[EAM (force field)] TaWNiAl (F-43m): volume = 16 Å³/atom
[HSE06] CdAl4As2P2S (Pm), biaxial ε∥ = +1.5%, (001) plane: lattice constant a = 6.967 Å, lattice constant b = 4.023 Å, lattice constant c = 16.38 Å, density = 3.392 g/cm³, mean distance to the nearest neighbour = 2.401 Å, shortest distance from As to its first shell of neighbours = 2.450 Å
[PBEsol+DMFT] Rh2Al3 (P-3m1): largest lasting moment of a d shell in the paramagnet = 0.053 μB, largest instantaneous moment of a d shell = 1.095 μB, mass enhancement of the quasiparticles = 1.044
[rVV10] C16H8F2N2Te2 (P21/c): density = 2.380 g/cm³, mean distance to the nearest neighbour = 1.270 Å, lattice constant a = 8.387 Å, lattice constant b = 6.000 Å, lattice constant c = 14.93 Å, β of the conventional cell = 104.4 °
[r2SCAN] CuPt-ordered In2AsSb (R3m), at 2 GPa: density of states within about 0.2 eV of the Fermi level = 0.021 states/eV per atom
[MACE-MPA-0 (machine-learned potential)] Ti2W3Ni (C2) (remark: doubtful; without LO-TO splitting): top optical phonon = 236 cm-1
[r2SCAN+D3(BJ)-ATM] Ca6Ga2O (Fm-3m): computed band gap = 0.0 eV
[r2SCAN] Mo2Cr3C2 (C2/m), -1.2% uniaxial strain parallel to [100]: computed band gap = 0.0 eV